{"formula": "monoclinic In3Pt2Y2", "sg": "C2/m", "case": "(110) surface, 11.9 Å thick layer", "xc": "r²SCAN+SOC", "density of states within about 0.2 eV of the Fermi level [states/eV per atom]": 0.613}
{"formula": "La2Ni2Au", "sg": "Cmmm", "case": "Ba substituting for La, 12.5% Ba", "xc": "r²SCAN+rVV10", "density of states within about 0.4 eV of the Fermi level [states/eV per atom]": 0.734}
{"formula": "triclinic Pt3S5SnTe3", "sg": "P1", "case": "substitutional Se on the Te site (site 3 of 3), 1 out of 6", "xc": "rVV10", "substitution energy [eV]": -0.1}
{"formula": "hexagonal Ag2In", "sg": "P-6m2", "case": "neutral vacancy on the In sublattice (site 3 of 3), supercell of 48 atoms", "xc": "PBEsol", "remark": "doubtful", "density of states within about 0.4 eV of the Fermi level [states/eV per atom]": 0.249}
{"formula": "hexagonal BaRh6Si4", "sg": "P-6m2", "case": "substitutional Ge on the Si site (9-fold site), 1 out of 12", "xc": "HSE12s", "density of states within about 0.4 eV of the Fermi level [states/eV per atom]": 0.265}
{"formula": "monoclinic As3Mo2P5W2", "sg": "Cm", "xc": "r²SCAN", "lattice constant a [Å]": 15.31, "lattice constant b [Å]": 3.214, "lattice constant c [Å]": 10.23}
{"formula": "cubic IrSn2", "sg": "Fm-3m", "case": "substitutional Cr on the Sn site, 1 out of 16", "xc": "r²SCAN", "lattice constant a [Å]": 6.337, "mean distance from the doped site to its 4 nearest neighbours [Å]": 2.714, "change in volume per atom [%]": -1.165}
{"formula": "L12 InPt3", "case": "substitutional Sb on the Pt site, 1 out of 24", "xc": "r²SCAN+SOC", "remark": "doubtful: it includes the strain energy of another functional's geometry", "substitution energy [eV]": 0.2}
{"formula": "TiVN", "sg": "P3m1", "case": "(11-20) surface, 5.8 Å film", "xc": "PBEsol", "mean distance to the nearest neighbour [Å]": 1.937, "distance between the film's outermost nuclei [Å]": 4.329, "shortest distance between two atoms [Å]": 1.857}
{"formula": "Ti12SnPb3", "sg": "Imm2", "xc": "PBEsol", "bulk modulus [GPa]": 120}
{"formula": "RbLiZnO2", "sg": "I-4m2", "case": "(100) surface, 3.5 Å film", "xc": "HISS", "ionization potential [eV]": 5.4}
{"formula": "orthorhombic CoMoP", "sg": "Pnma", "xc": "r²SCAN", "formation energy [eV per atom]": -0.6}
{"formula": "LaRuZn", "case": "(10-10) thin film, slab thickness of about 12 Å, surface indexed in the ordered cell", "xc": "PBEsol", "lattice constant a [Å]": 4.185, "lattice constant b [Å]": 6.934, "mean distance to the nearest neighbour [Å]": 2.658, "height between the outermost atoms [Å]": 10.97}
{"formula": "tetragonal GeIrLaN", "sg": "P4/nmm", "xc": "r²SCAN", "formation energy [eV per atom]": -1.0}
{"formula": "monoclinic Br2Fr5I3", "sg": "C2/m", "case": "(110) surface, 20.3 Å thick layer", "xc": "PET-MAD-S 1.6+D3(BJ) (machine-learned potential)", "surface energy [J/m²]": 0.2}
{"formula": "monoclinic Fe2O8Ti3", "sg": "C2/m", "xc": "r²SCAN", "lattice constant a [Å]": 9.296, "lattice constant b [Å]": 5.941, "lattice constant c [Å]": 5.082, "density [g/cm³]": 4.547, "mean distance to the nearest neighbour [Å]": 1.954, "β of the conventional cell [°]": 93.99}